Relaxed structures from a DFT study of interstitial O near the interface of Al2O3 on 4H-SiC(0001)

They can include metastable forms and reference structures, such as a clean host or a free molecule. Learned potentials proposed many of the starting structures, and made any amorphous part.

A periodic cell (Al50C75H4O82Si75, charge -1, net moment 1 μB), relaxed in HSE06:
286
Lattice="11.0974 0 0 -0.4268 11.0892 0 0.2194 0.2714 24.2736" pbc="T T T"
C 8.217 0.807 0.12
C 10.356 3.109 0.215
C 7.32 3.736 0.231
C 4.292 4.437 0.173
C 6.513 6.651 0.234
C 0.449 8.195 0.205
C 5.672 9.631 0.189
C 0.058 0.114 0.305
C 5.19 1.504 0.316
C 3.465 7.526 0.28
C 8.713 8.903 0.279
C 2.24 2.324 0.352
C 1.317 5.25 0.396
C 9.473 5.971 0.455
C 2.639 10.388 0.554
Si 6.535 0.284 0.795
Si 8.641 2.529 0.788
Si 5.61 3.26 0.845
Si 4.758 6.188 0.76
Si 6.95 8.394 0.806
Si 0.483 1.853 0.884
Si 7.743 5.436 0.918
Si 1.723 7.026 0.88
Si 4.016 9.204 0.888
Si 0.883 9.889 0.868
Si 9.018 10.686 0.882
Si 3.501 1.04 0.967
Si 2.653 4.046 1.002
Si 9.939 7.69 1.014
Si 10.729 4.736 1.071
C 6.57 0.381 2.712
C 8.637 2.539 2.73
C 4.745 6.243 2.709
C 7.037 8.423 2.717
C 4.341 9.313 2.701
C 3.491 1.05 2.835
C 0.516 1.797 2.791
C 5.608 3.272 2.757
C 7.74 5.46 2.807
C 1.696 6.923 2.792
C 0.806 9.918 2.791
C 9.006 10.681 2.778
C 2.63 4.032 2.858
C 10.716 4.711 2.903
C 9.911 7.684 2.874
Si 5.368 7.921 3.348
Si 1.765 0.526 3.432
Si 9.885 1.307 3.402
Si 6.94 2.068 3.365
Si 3.915 2.786 3.441
Si 9.004 4.224 3.445
Si 6.016 4.994 3.392
Si 3.047 5.778 3.435
Si 8.209 7.179 3.424
Si 10.228 9.447 3.443
Si 7.328 10.177 3.387
Si 4.487 11.021 3.385
Si 0.924 3.498 3.474
Si 0.036 6.417 3.484
Si 1.788 8.58 3.59
O 3.311 9.034 3.591
C 1.741 0.526 5.328
C 9.858 1.294 5.309
C 6.875 2.027 5.281
C 3.889 2.772 5.328
C 8.988 4.228 5.334
C 6.003 4.989 5.294
C 3.019 5.745 5.332
C 8.142 7.197 5.316
C 5.176 7.936 5.255
C 10.238 9.432 5.335
C 7.284 10.159 5.29
C 4.322 10.908 5.276
C 0.902 3.496 5.353
C 0.016 6.431 5.363
C 1.991 8.625 5.458
Si 3.817 9.153 5.817
Si 6.438 0.298 5.919
Si 3.459 1.032 5.919
Si 0.47 1.768 5.948
Si 8.565 2.51 5.94
Si 5.601 3.263 5.923
Si 2.61 4.005 5.95
Si 7.711 5.474 5.933
Si 4.737 6.23 5.925
Si 6.858 8.436 5.926
Si 8.975 10.664 5.936
Si 10.695 4.712 5.965
Si 1.698 6.912 6.023
Si 9.84 7.694 5.95
Si 0.824 9.916 6.008
C 6.427 0.293 7.804
C 3.451 1.035 7.808
C 0.465 1.77 7.835
C 8.555 2.511 7.83
C 5.598 3.265 7.814
C 2.602 3.994 7.838
C 10.699 4.721 7.849
C 7.719 5.48 7.817
C 4.733 6.221 7.818
C 9.846 7.7 7.826
C 6.855 8.433 7.813
C 3.859 9.165 7.775
C 8.983 10.66 7.823
C 1.73 6.918 7.887
C 0.867 9.912 7.873
Si 5.159 1.535 8.425
Si 4.315 4.492 8.445
Si 5.562 9.655 8.441
Si 2.595 10.402 8.445
Si 8.117 0.783 8.451
Si 2.18 2.265 8.452
Si 10.265 2.991 8.451
Si 7.297 3.772 8.466
Si 1.31 5.201 8.495
Si 9.422 5.978 8.458
Si 6.442 6.707 8.458
Si 3.447 7.449 8.451
Si 0.452 8.17 8.481
Si 8.557 8.93 8.45
Si 10.694 11.137 8.469
C 8.099 0.776 10.345
C 5.16 1.548 10.296
C 10.254 2.978 10.329
C 4.315 4.484 10.341
C 9.439 5.997 10.329
C 6.448 6.702 10.341
C 8.555 8.934 10.327
C 10.705 11.118 10.346
C 2.185 2.271 10.362
C 7.307 3.795 10.385
C 1.309 5.189 10.395
C 3.44 7.441 10.353
C 0.464 8.158 10.37
C 5.564 9.651 10.357
C 2.596 10.417 10.354
Si 0.461 1.761 10.915
Si 8.538 2.496 10.907
Si 5.606 3.259 10.93
Si 4.746 6.218 10.943
Si 8.977 10.651 10.922
Si 6.384 0.29 10.975
Si 3.476 1.055 10.957
Si 2.615 3.992 10.956
Si 10.664 4.716 10.956
Si 7.764 5.545 11.042
Si 1.739 6.913 10.975
Si 9.838 7.719 10.972
Si 6.853 8.421 10.997
Si 3.861 9.162 10.955
Si 0.894 9.881 10.959
H 0.497 1.727 12.39
H 4.716 6.191 12.435
O 10.535 4.647 12.535
O 6.171 0.351 12.608
O 3.622 1.142 12.631
O 8.426 2.424 12.568
O 5.596 3.171 12.602
O 2.779 4.003 12.634
O 1.836 6.869 12.637
O 9.732 7.895 12.623
O 6.891 8.296 12.596
O 3.744 9.253 12.608
O 0.893 9.694 12.603
O 9.055 10.723 12.555
O 7.959 5.731 12.666
Al 4.251 10.826 13.49
Al 4.003 2.875 13.56
Al 8.086 7.428 13.558
Al 6.892 2.325 13.745
Al 9.348 4.062 13.68
Al 2.038 8.49 13.663
Al 10.156 9.42 13.697
Al 9.551 1.022 13.765
Al 2.568 5.412 13.931
O 10.32 2.591 14.145
O 10.466 11.1 14.419
O 7.945 1.009 14.61
O 5.106 1.9 14.635
O 7.722 3.753 14.572
O 8.689 8.892 14.621
O 2.732 10.131 14.597
O 3.929 4.362 14.733
O 2.918 7.081 14.711
O 0.495 8.774 14.762
Al 1.091 11.018 14.847
O 2.012 1.653 14.859
O 1.264 4.545 14.932
Al 0.708 2.795 15.051
O 9.755 5.196 15.055
O 5.177 10.413 15.122
O 7.612 6.811 15.244
Al 7.92 5.119 15.711
Al 6.678 11.165 15.8
Al 0.142 5.491 15.951
Al 3.849 9.602 16.065
Al 8.147 8.374 16.229
Al 4.719 1.382 16.27
Al 4.433 4.375 16.422
Al 2.869 7.158 16.469
O 10.986 2.421 16.637
O 1.002 6.887 16.572
Al 0.409 8.615 16.59
O 0.6 10.645 16.601
O 6.216 4.358 16.737
O 4.552 8.005 16.843
O 6.378 1.369 16.883
O 2.337 8.872 16.858
O 7.387 10.008 16.915
O 3.484 11.098 17.006
O 9.728 8.431 17.116
O 4.04 2.769 17.169
O 3.258 5.533 17.238
O 8.841 5.051 17.297
Al 0.251 0.939 17.505
O 0.322 4.743 17.607
Al 6.835 2.927 17.686
Al 10.004 3.592 17.721
O 7.304 7.463 17.738
Al 1.943 10.472 17.838
O 8.514 2.608 17.997
Al 5.636 7.797 18.241
O 1.852 1.107 18.312
Al 1.87 5.193 18.375
Al 8.585 6.408 18.367
O 10.086 0.245 18.482
Al 3.251 2.123 18.631
O 0.591 8.986 18.595
Al 7.19 10.324 18.719
Al 9.939 8.895 18.912
O 5.605 9.495 18.925
O 2.327 3.596 19.168
O 10.51 2.808 19.277
O 6.149 3.424 19.346
Al 9.162 1.506 19.377
O 9.808 7.139 19.395
O 2.604 10.052 19.388
O 7.39 0.831 19.537
O 4.565 1.131 19.515
O 5.384 6.436 19.508
O 1.756 6.477 19.62
O 8.35 9.358 19.636
Al 1.884 8.351 19.742
O 8.091 5.453 19.764
Al 4.275 10.342 19.777
Al 6.436 5.066 19.972
Al 0.898 3.052 20.109
Al 5.907 2.006 20.449
O 3.612 8.28 20.391
Al 9.359 6.22 20.925
O 1.365 1.611 20.975
Al 4.461 6.952 21.033
O 9.639 1.101 21.139
O 10.425 9.662 21.12
O 0.677 4.386 21.185
Al 11.256 0.329 21.525
O 4.388 2.643 21.531
Al 1.483 6.056 21.456
O 1.533 8.335 21.54
Al 8.626 9.204 21.451
O 4.572 10.356 21.532
O 3.429 5.593 21.623
O 8.262 7.408 21.663
O 7.2 2.302 21.796
O 6.44 5.125 21.8
O 10.845 6.736 21.81
Al 2.904 1.505 21.936
O 5.757 7.866 21.87
O 9.199 4.653 22.024
Al 2.973 9.371 22.023
O 7.335 10.335 21.974
O 2.19 10.923 22.236
Al 8.332 0.926 22.366
Al 7.634 3.915 22.538
Al -0.006 8.44 22.516
Al 5.8 9.58 22.513
Al 3.91 4.116 22.594
Al 6.906 6.774 22.572
Al 10.849 4.359 22.736
O 11.18 0.513 23.195
O 2.64 2.798 23.173
O 3.626 8.185 23.158
O 9.378 9.066 23.169
O 1.277 5.342 23.251
H 5.364 1.772 23.495
H 9.734 6.307 23.64

A periodic cell (Al50C75H4O82Si75, charge -2), relaxed in HSE06:
286
Lattice="11.0974 0 0 -0.4268 11.0892 0 0.2194 0.2714 24.2736" pbc="T T T"
C 8.167 0.78 0.127
C 10.318 3.069 0.235
C 7.304 3.716 0.194
C 4.271 4.41 0.153
C 6.479 6.642 0.226
C 3.415 7.5 0.236
C 0.433 8.189 0.232
C 8.69 8.901 0.207
C 5.562 9.631 0.15
C 0.052 0.081 0.289
C 5.162 1.51 0.322
C 2.579 10.462 0.282
C 2.203 2.322 0.383
C 1.289 5.22 0.38
C 9.475 5.968 0.395
Si 4.704 6.172 0.745
Si 6.467 0.254 0.816
Si 8.594 2.504 0.806
Si 6.896 8.416 0.757
Si 0.451 1.828 0.902
Si 5.6 3.263 0.867
Si 7.749 5.418 0.88
Si 1.704 7 0.891
Si 3.918 9.185 0.911
Si 0.867 9.887 0.902
Si 8.996 10.662 0.858
Si 3.485 1.058 0.998
Si 2.638 4.04 1.015
Si 9.893 7.684 1.014
Si 10.703 4.733 1.071
C 4.59 6.183 2.594
C 6.948 8.566 2.592
C 6.455 0.314 2.731
C 8.604 2.48 2.733
C 7.833 5.357 2.699
C 3.468 1.05 2.839
C 0.489 1.791 2.791
C 5.603 3.288 2.76
C 1.715 6.964 2.789
C 3.89 9.186 2.776
C 0.906 9.914 2.788
C 9.042 10.667 2.755
C 2.605 3.995 2.858
C 10.74 4.722 2.896
C 9.845 7.69 2.856
Si 7.319 10.183 3.344
Si 1.754 0.545 3.423
Si 9.872 1.282 3.397
Si 6.873 2.043 3.365
Si 3.931 2.79 3.437
Si 9.019 4.194 3.412
Si 6.045 5.113 3.399
Si 3.013 5.745 3.391
Si 8.029 7.161 3.417
Si 5.26 7.861 3.363
Si 2.197 8.682 3.412
Si 10.284 9.41 3.42
Si 4.338 10.884 3.41
Si 0.917 3.494 3.467
Si 0.027 6.481 3.466
O 6.426 6.727 3.882
C 1.754 0.549 5.317
C 9.867 1.29 5.303
C 6.878 2.013 5.285
C 3.895 2.767 5.33
C 0.911 3.5 5.346
C 9.01 4.23 5.316
C 6.003 4.924 5.348
C 3.041 5.736 5.304
C 0.062 6.465 5.349
C 5.112 8.001 5.338
C 2.174 8.689 5.317
C 10.298 9.436 5.317
C 7.306 10.155 5.269
C 4.314 10.909 5.31
C 8.217 7.22 5.357
Si 6.457 0.289 5.904
Si 3.463 1.046 5.925
Si 0.475 1.776 5.937
Si 8.574 2.515 5.92
Si 5.606 3.24 5.945
Si 2.624 4.012 5.932
Si 10.714 4.736 5.939
Si 7.722 5.482 5.918
Si 4.758 6.231 5.92
Si 1.769 6.958 5.939
Si 6.868 8.426 5.912
Si 0.901 9.914 5.932
Si 9.002 10.651 5.912
Si 9.883 7.708 5.954
Si 3.871 9.196 5.955
C 6.443 0.29 7.807
C 3.461 1.045 7.821
C 0.479 1.775 7.829
C 8.571 2.515 7.821
C 5.608 3.25 7.84
C 2.617 4.004 7.83
C 10.719 4.735 7.833
C 7.74 5.481 7.82
C 4.745 6.223 7.832
C 1.763 6.952 7.838
C 9.881 7.712 7.838
C 6.871 8.439 7.823
C 0.907 9.907 7.829
C 9.003 10.657 7.81
C 3.873 9.19 7.858
Si 8.136 0.786 8.436
Si 5.174 1.531 8.435
Si 2.192 2.279 8.446
Si 10.281 3.003 8.433
Si 4.33 4.495 8.442
Si 9.441 5.988 8.447
Si 8.576 8.929 8.442
Si 10.718 11.131 8.434
Si 7.312 3.775 8.456
Si 1.332 5.226 8.457
Si 6.461 6.707 8.453
Si 3.467 7.452 8.461
Si 0.482 8.18 8.463
Si 5.593 9.66 8.465
Si 2.602 10.421 8.469
C 8.112 0.781 10.342
C 5.173 1.546 10.313
C 10.268 2.988 10.32
C 4.328 4.487 10.345
C 9.459 6.003 10.326
C 8.571 8.938 10.327
C 10.722 11.118 10.324
C 2.195 2.284 10.366
C 7.324 3.797 10.381
C 1.328 5.208 10.372
C 6.468 6.701 10.35
C 3.454 7.445 10.367
C 0.488 8.168 10.364
C 5.582 9.654 10.383
C 2.602 10.433 10.38
Si 0.469 1.764 10.898
Si 8.552 2.502 10.895
Si 5.623 3.266 10.917
Si 2.626 4.007 10.947
Si 10.689 4.727 10.941
Si 4.764 6.219 10.946
Si 8.992 10.657 10.905
Si 6.398 0.293 10.987
Si 3.484 1.072 10.968
Si 7.789 5.541 11.035
Si 1.753 6.922 10.973
Si 9.857 7.726 10.962
Si 6.873 8.419 11.001
Si 3.871 9.168 10.963
Si 0.901 9.888 10.961
H 0.49 1.715 12.375
H 4.731 6.189 12.44
O 10.582 4.659 12.526
O 9.067 10.739 12.543
O 6.17 0.35 12.622
O 8.432 2.439 12.564
O 5.619 3.2 12.597
O 2.783 4.026 12.634
O 1.831 6.875 12.642
O 9.745 7.902 12.621
O 6.911 8.277 12.602
O 3.74 9.262 12.622
O 0.874 9.695 12.611
O 3.631 1.173 12.651
O 8.014 5.699 12.672
Al 4.036 2.928 13.548
Al 4.232 10.839 13.475
Al 9.349 4.113 13.649
Al 8.118 7.425 13.553
Al 9.55 1.056 13.74
Al 2.007 8.5 13.673
Al 10.149 9.447 13.684
Al 6.904 2.368 13.75
Al 2.545 5.431 13.927
O 10.313 2.625 14.136
O 10.449 11.126 14.42
O 7.949 1.036 14.607
O 5.135 1.975 14.646
O 7.737 3.778 14.591
O 8.694 8.904 14.619
O 2.708 10.146 14.605
O 3.93 4.408 14.733
O 2.868 7.091 14.732
O 0.469 8.801 14.785
O 1.992 1.655 14.901
Al 1.061 11.029 14.878
O 1.262 4.548 14.961
Al 0.689 2.798 15.057
O 9.767 5.223 15.05
O 5.13 10.488 15.146
O 7.628 6.82 15.237
Al 7.963 5.143 15.724
Al 6.67 11.197 15.783
Al 0.136 5.487 15.982
Al 3.804 9.626 16.071
Al 4.727 1.384 16.246
Al 8.136 8.387 16.221
Al 4.429 4.396 16.421
Al 2.824 7.171 16.488
O 10.936 2.409 16.637
O 0.958 6.9 16.612
Al 0.355 8.626 16.614
O 0.558 10.677 16.63
O 6.213 4.377 16.768
O 4.512 8.013 16.829
O 6.386 1.394 16.896
O 2.297 8.891 16.852
O 7.35 10.018 16.886
O 3.453 11.13 17.027
O 4.03 2.778 17.137
O 9.685 8.453 17.16
O 8.89 5.092 17.317
O 3.236 5.54 17.268
Al 0.212 0.96 17.563
O 0.343 4.713 17.639
Al 6.828 2.954 17.715
O 7.266 7.452 17.705
Al 10.027 3.585 17.762
Al 1.899 10.45 17.858
O 8.513 2.657 18.102
Al 5.608 7.788 18.218
O 1.826 1.106 18.369
Al 1.871 5.17 18.428
Al 8.63 6.505 18.363
O 9.62 11.245 18.514
Al 3.26 2.114 18.582
O 0.57 9.059 18.61
Al 7.116 10.316 18.677
O 5.525 9.497 18.873
Al 9.889 9.09 19.002
O 10.625 2.622 19.231
O 2.358 3.555 19.206
Al 9.13 1.467 19.404
O 6.136 3.475 19.371
O 9.814 7.246 19.431
O 2.668 10.016 19.356
O 7.367 0.813 19.526
O 4.591 1.194 19.467
O 5.338 6.477 19.528
O 8.162 9.285 19.598
O 1.681 6.432 19.688
Al 4.288 10.472 19.673
O 8.112 5.53 19.755
Al 1.759 8.424 19.845
Al 6.456 5.137 19.959
Al 0.993 2.842 20.132
Al 5.875 2.07 20.477
O 3.366 8.141 20.587
Al 9.416 6.292 20.934
O 10.186 9.755 20.865
O 1.502 1.368 21.038
Al 4.4 6.912 21.103
O 9.6 1.179 21.203
O 0.665 4.18 21.205
Al 1.503 5.802 21.444
Al 8.532 9.196 21.404
O 4.501 10.329 21.427
Al 11.132 0.268 21.504
O 1.339 9.083 21.525
O 4.383 2.546 21.601
O 3.41 5.463 21.597
O 11.022 6.836 21.735
O 8.275 7.411 21.712
O 7.183 2.336 21.776
O 6.445 5.156 21.779
O 5.723 7.887 21.856
O 9.239 4.694 22.001
Al 3.008 9.341 22.046
O 7.274 10.361 21.953
Al 2.946 1.434 22.155
Al 8.245 0.947 22.396
Al 7.645 3.955 22.524
Al 5.751 9.61 22.485
Al 3.916 4.053 22.634
Al 6.881 6.796 22.587
Al 0.027 8.475 22.596
Al 10.827 4.229 22.765
O 2.744 10.953 23.04
O 0.4 0.384 23.145
O 3.482 8.023 23.092
O 9.419 9.162 23.082
O 2.582 2.809 23.193
O 1.232 5.265 23.232
H 5.351 1.775 23.503
H 9.794 6.313 23.587

A periodic cell (Al50C75H4O82Si75, charge -2), relaxed in HSE06:
286
Lattice="11.0974 0 0 -0.4268 11.0892 0 0.2194 0.2714 24.2736" pbc="T T T"
C 8.23 0.787 0.126
C 10.369 3.092 0.229
C 7.336 3.716 0.248
C 4.306 4.427 0.176
C 6.517 6.643 0.208
C 0.485 8.191 0.181
C 5.673 9.606 0.196
C 0.071 0.105 0.306
C 5.205 1.483 0.302
C 2.257 2.301 0.344
C 3.488 7.505 0.322
C 8.73 8.897 0.268
C 2.667 10.326 0.286
C 1.327 5.233 0.4
C 9.489 5.963 0.451
Si 6.546 0.261 0.782
Si 8.653 2.506 0.793
Si 5.619 3.236 0.839
Si 4.773 6.177 0.768
Si 6.96 8.384 0.789
Si 0.943 9.891 0.844
Si 3.502 0.95 0.884
Si 0.499 1.836 0.886
Si 7.753 5.428 0.901
Si 1.744 7.008 0.883
Si 4.004 9.207 0.906
Si 9.038 10.673 0.885
Si 2.667 4.022 0.997
Si 9.961 7.686 0.988
Si 10.738 4.724 1.073
C 6.578 0.365 2.707
C 8.648 2.523 2.736
C 4.76 6.226 2.716
C 7.05 8.408 2.71
C 4.35 9.3 2.714
C 3.495 1.016 2.784
C 0.527 1.784 2.795
C 5.616 3.254 2.754
C 7.747 5.449 2.799
C 1.704 6.909 2.796
C 0.825 9.907 2.774
C 9.016 10.667 2.783
C 2.638 4.016 2.855
C 10.724 4.699 2.906
C 9.927 7.674 2.86
Si 5.382 7.909 3.343
Si 1.779 0.51 3.418
Si 9.896 1.293 3.402
Si 6.947 2.051 3.359
Si 3.918 2.753 3.414
Si 9.009 4.212 3.44
Si 6.025 4.977 3.388
Si 3.058 5.762 3.432
Si 8.223 7.168 3.412
Si 10.245 9.437 3.431
Si 7.336 10.162 3.381
Si 4.491 11.011 3.374
Si 0.932 3.484 3.471
Si 0.043 6.406 3.48
Si 1.798 8.569 3.584
O 3.326 9.009 3.614
C 1.748 0.514 5.322
C 9.864 1.283 5.311
C 6.88 2.014 5.279
C 3.892 2.754 5.313
C 8.992 4.217 5.333
C 6.01 4.975 5.293
C 3.025 5.733 5.332
C 8.151 7.185 5.311
C 5.186 7.923 5.255
C 10.245 9.421 5.33
C 7.288 10.147 5.288
C 4.326 10.9 5.271
C 0.907 3.485 5.353
C 0.019 6.42 5.363
C 1.991 8.613 5.458
Si 3.819 9.141 5.801
Si 6.441 0.286 5.913
Si 3.463 1.019 5.915
Si 0.476 1.756 5.945
Si 8.569 2.499 5.937
Si 5.604 3.248 5.915
Si 2.616 3.991 5.942
Si 7.717 5.464 5.93
Si 4.743 6.219 5.922
Si 9.845 7.684 5.947
Si 6.865 8.424 5.923
Si 8.98 10.651 5.932
Si 10.698 4.701 5.963
Si 1.702 6.9 6.02
Si 0.828 9.906 6.005
C 6.429 0.284 7.802
C 3.452 1.026 7.806
C 0.466 1.76 7.836
C 8.556 2.503 7.831
C 5.599 3.256 7.81
C 2.604 3.985 7.835
C 10.7 4.713 7.85
C 7.721 5.473 7.817
C 4.735 6.212 7.817
C 9.848 7.692 7.827
C 6.858 8.424 7.813
C 3.86 9.156 7.77
C 8.986 10.65 7.823
C 1.731 6.909 7.887
C 0.868 9.904 7.873
Si 5.16 1.526 8.422
Si 4.315 4.484 8.443
Si 3.448 7.443 8.449
Si 5.562 9.646 8.438
Si 2.597 10.393 8.444
Si 8.118 0.775 8.45
Si 2.182 2.256 8.451
Si 10.266 2.983 8.452
Si 7.297 3.764 8.466
Si 1.311 5.192 8.494
Si 9.422 5.972 8.461
Si 6.444 6.699 8.458
Si 0.452 8.162 8.483
Si 8.558 8.922 8.453
Si 10.695 11.128 8.472
C 8.098 0.771 10.344
C 5.159 1.543 10.294
C 10.251 2.973 10.332
C 4.313 4.478 10.34
C 9.437 5.994 10.334
C 6.446 6.697 10.342
C 8.554 8.93 10.332
C 2.183 2.266 10.363
C 7.304 3.79 10.387
C 1.306 5.183 10.396
C 3.438 7.436 10.352
C 0.46 8.151 10.373
C 5.563 9.645 10.354
C 2.595 10.412 10.353
C 10.703 11.111 10.351
Si 0.459 1.756 10.918
Si 8.534 2.49 10.912
Si 5.602 3.254 10.933
Si 4.744 6.213 10.942
Si 8.974 10.647 10.931
Si 6.382 0.285 10.975
Si 3.475 1.05 10.958
Si 2.612 3.988 10.959
Si 10.66 4.712 10.961
Si 1.737 6.908 10.978
Si 9.833 7.717 10.987
Si 6.851 8.417 11
Si 3.86 9.158 10.957
Si 0.894 9.873 10.965
Si 7.762 5.543 11.05
H 0.493 1.728 12.393
H 4.714 6.185 12.433
O 10.524 4.65 12.541
O 6.163 0.345 12.604
O 3.618 1.141 12.63
O 8.416 2.416 12.57
O 5.584 3.171 12.604
O 2.771 4.007 12.635
O 1.829 6.865 12.639
O 9.717 7.9 12.637
O 6.881 8.294 12.598
O 3.749 9.252 12.606
O 0.896 9.684 12.606
O 9.041 10.725 12.564
O 7.953 5.734 12.674
Al 4.246 10.821 13.491
Al 3.983 2.879 13.572
Al 8.063 7.437 13.589
Al 9.337 4.087 13.701
Al 2.015 8.494 13.68
Al 10.134 9.416 13.734
Al 9.54 1.033 13.77
Al 6.882 2.337 13.756
Al 2.558 5.428 13.94
O 10.307 2.605 14.156
O 10.469 11.109 14.413
O 7.934 1.02 14.616
O 5.095 1.919 14.644
O 7.71 3.768 14.571
O 2.719 10.148 14.588
O 3.911 4.374 14.74
O 2.9 7.096 14.713
O 8.663 8.89 14.653
O 2.012 1.693 14.841
O 0.469 8.754 14.773
O 1.244 4.575 14.931
Al 1.096 11.054 14.855
Al 0.698 2.825 15.059
O 9.734 5.213 15.079
O 5.17 10.431 15.114
O 7.571 6.819 15.266
Al 7.864 5.129 15.738
Al 6.666 11.178 15.813
Al 0.127 5.524 15.957
Al 3.849 9.624 16.073
Al 4.702 1.404 16.282
Al 8.094 8.384 16.288
Al 4.419 4.395 16.434
Al 2.892 7.198 16.477
O 11.006 2.453 16.649
O 1.017 6.895 16.604
Al 0.404 8.624 16.612
O 0.61 10.675 16.595
O 6.206 4.348 16.711
O 4.553 8.053 16.82
O 2.326 8.9 16.838
O 6.358 1.375 16.884
O 7.384 10.043 16.933
O 3.471 11.118 17.006
O 9.714 8.453 17.132
O 4.029 2.789 17.186
O 3.256 5.565 17.235
O 8.77 5.084 17.321
Al 0.267 0.963 17.501
O 0.276 4.775 17.602
Al 6.846 2.926 17.664
Al 9.959 3.627 17.714
O 7.206 7.522 17.811
O 8.518 2.582 17.934
Al 1.942 10.47 17.862
O 1.859 1.115 18.329
Al 1.83 5.267 18.348
Al 8.495 6.445 18.411
Al 5.418 7.836 18.403
O 10.105 0.279 18.467
O 0.617 8.998 18.588
Al 3.229 2.164 18.653
Al 7.198 10.337 18.741
Al 9.964 8.9 18.935
O 5.607 9.6 18.998
O 2.291 3.656 19.121
O 10.439 2.887 19.292
O 6.2 3.391 19.332
Al 9.194 1.508 19.396
O 9.771 7.161 19.4
O 2.614 10.057 19.414
O 5.492 6.281 19.515
O 7.407 0.864 19.556
O 4.559 1.155 19.561
O 1.667 6.481 19.641
O 3.784 7.959 19.634
Al 1.992 8.357 19.723
O 8.389 9.411 19.658
O 8.166 5.403 19.808
Al 4.239 10.393 19.833
Al 6.522 4.989 20.017
Al 0.845 3.174 20.061
Al 5.981 1.994 20.432
O 1.327 1.793 20.946
Al 9.387 6.242 20.945
Al 4.424 6.912 20.861
O 9.697 1.03 21.13
O 10.493 9.634 21.125
O 0.646 4.458 21.183
O 4.389 2.68 21.526
Al 1.489 6.088 21.458
Al 8.642 9.224 21.467
Al 0.359 0.31 21.553
O 3.414 5.615 21.604
O 1.769 8.367 21.552
O 4.369 10.257 21.616
O 8.244 7.417 21.667
O 7.25 2.292 21.802
O 6.475 5.076 21.833
O 10.885 6.819 21.786
O 5.675 7.827 21.78
Al 2.851 1.608 21.867
O 7.272 10.307 21.971
O 1.841 11.033 21.982
O 9.235 4.676 22.074
Al 8.391 0.883 22.36
Al 6.857 6.77 22.526
Al 0.076 8.467 22.456
Al 5.714 9.518 22.515
Al 7.68 3.899 22.565
Al 3.927 4.147 22.588
Al 2.82 9.69 22.608
Al 10.877 4.321 22.75
O 11.084 0.547 23.211
O 2.629 2.829 23.168
O 3.666 8.2 23.213
O 9.401 9.089 23.162
O 1.268 5.347 23.257
H 5.401 1.759 23.481
H 9.755 6.295 23.637
